With r²SCAN+U ΔSCF, scaled to measurement, we obtain for monoclinic F5SrY (space group C2/c) an estimated E_abs (Ce³⁺, lowest 4f→5d) of 3.87 eV.

Calculations on a (211)-oriented surface of orthorhombic B4CoFe3 (space group Amm2) with r2SCAN yield a γ_surf of 2.1 J/m^2.

With G0W0@r²SCAN, we obtain for monoclinic ordered In0.5Ga1.5O3 (space group Cm) (start: r²SCAN, carriers: both) a me* (G0W0, lightest direction) of 0.24 m_e, a largest principal electron effective mass (G₀W₀) of 0.27 m_e, an assured conduction-band density of states effective mass in the G0W0 approximation of 0.25 m_e, an electron Fermi-surface complexity factor from one-shot GW of 1, an assured electron Fermi-surface complexity factor Nv*K* at the G₀W₀ level of 1 and a hole mass mh at the G_0W_0 level (min. over directions) of 0.68 m_e.

Calculations on triclinic Ca8Nb7O32V (space group P1) with G0W0 with spin-orbit coupling yield a computed E_gap of 3.9 eV.

With r²SCAN+rVV10, we obtain for orthorhombic BeK2Se2 (space group Ibam) a heat of formation of -1.2 eV per atom.

Calculations on monoclinic ordered Sb2Te1.5Se1.5 (space group Cm) with optB86b-vdW yield an average volume per atom of 30 Å³/atom.

With r2SCAN, we obtain for a (01-11)-oriented surface of trigonal N2TiZn (space group P3m1) (remark: may be polar) a γ_surf of 1.5 J/m^2.

With HSE06, we obtain for monoclinic AlLi5O8Si2 (space group C2) a computed E_gap of 6.6 eV.

Calculations on xenotime O4PTm with HSE06 (remark: 4f levels left out) yield a computed E_gap of 8.1 eV.

Calculations on hexagonal Co3Ta4 (space group P6/mmm) with r²SCAN+rVV10 yield an average volume per atom of 14 Å³/atom.

With r2SCAN, we obtain for triclinic O3PbSr (space group P-1) a K0 of 65 GPa.

With r2SCAN, we obtain for a (21-31)-oriented surface of hexagonal HfSiW (space group P-62m) a γ_surf of 2.7 J/m^2.

Calculations on monoclinic O8P3Rb (space group Pc) with HSE06 yield a computed minimum vertical gap between the valence and conduction bands of 6.92 eV and a computed fundamental gap including spin–orbit effects of 6.91 eV.

With r²SCAN+rVV10, we obtain for a (11-1)-oriented surface of monoclinic Cu2GeHgSe3Te (space group Cm) a γ_surf of 0.5 J/m^2.

Calculations on tetragonal AgInMgSe3 (space group I-42d) with r²SCAN+rVV10 yield a magnetic moment of 0.0 μB per atom.

Calculations on the K_i defect in triclinic ordered Sb2Se2.25S0.75 (space group P-1) with a hydrogen-like model (on r²SCAN+rVV10's band mass) (remark: a hydrogen-like estimate) yield a donor transition level below the conduction band minimum of 0.00 eV and a trap depth of the deepest defect level, relative to the nearest band edge of 0.00 eV.

With r2SCAN, we obtain for the (001) surface of Cd2SiO4 (space group Fddd) a γ_surf of 1.0 J/m^2.

With r2SCAN, we obtain for triclinic Mg3Al4Rh(HPO4)4(PO4)4·8H2O (space group P1) a computed E_gap of 1.6 eV.

With PBEsol, we obtain for hexagonal Ni3SiZr2 (space group P63/mmc) an average volume per atom of 14 Å³/atom.

With HSE06, we obtain for Cu2MgSnS4 (space group I-42m) a lowest antisite pair formation energy of 0.30 eV.

Calculations on Gd(OH)S (space group P21/m) with r2SCAN yield a heat of formation of -2.2 eV per atom.

Calculations on a (100)-oriented surface of tetragonal Cu4Sn2Sr (space group I4/mcm) with r2SCAN (remark: on (100), C next to Cu and Sr, H to Cu) yield a r2SCAN energy of CH4 fragments coadsorbed on neighboring sites of 0.48 eV.

Calculations on a (11-23)-oriented surface of rhombohedral HfNi6Si4 (space group R-3m) with r2SCAN yield a work function Φ of 4.7 eV.

With r²SCAN+rVV10, without spin-orbit coupling, over all directions, we obtain for wolframite-type O4ScTa an electron band mass of 2.33 m_e.

Calculations on the neutral V_Te defect in trigonal Bi2Sr2Te5 (space group P-3m1) with r²SCAN+rVV10 yield a change in net spin moment caused by a single vacancy of 0.00 Bohr magnetons.

Calculations on a (110)-oriented surface of orthorhombic CdMg2Se3 (space group Cmc21) with r²SCAN+rVV10 yield a γ_surf of 0.5 J/m^2.

Calculations on monoclinic Ge24PdSc4V23 (space group C2) with r2SCAN yield a magnetic moment of 0.0 μB per atom.

With r²SCAN+rVV10, we obtain for monoclinic GeHgS (space group P21/m) a mass per unit volume of 6.97 g/cm3, a formation energy with respect to competing phases of 78 meV per atom and an E_coh of 2.73 eV per atom.

With r2SCAN, we obtain for Mn3Al4 (space group Immm) (remark: the magnetic order is undecided) a maximum magnetic moment on an individual atom of 3.38 Bohr magnetons, a volume magnetization μ0M of 0.00 T, a magnitude of the spin polarization at the Fermi level of 0.00 % and a ferromagnetic stabilization energy relative to the lowest competing magnetic order of -95 meV per magnetic atom.

With r2SCAN, we obtain for tetragonal Bi2La4O (space group I4/mmm) a shear modulus of 29 GPa and an elastic modulus (E) of 76 GPa.

Calculations on monoclinic CuO2Rb3 (space group P21/c) (gap: HSE06, wavelength: 589, thickness: 500) with r²SCAN with independent particles and HSE06's gap, at long wavelengths yield a long-wavelength refractive index (IPA) of 1.77 and a zero-frequency birefringence at the independent-particle level of 0.020.

Calculations on tetragonal FOY (space group P4/nmm) with r2SCAN yield an elongation ratio of the Wulff shape of 1, an equilibrium crystal shape (ECS) flatness of 1.08, a relative area of the most exposed facet family in the Wulff construction of 95 %, an average surface energy of the equilibrium crystal shape of 0.83 J/m^2, a ΔEf (5 nm particle) of -4.096 eV per atom and a sphericity of the Wulff shape of 0.86.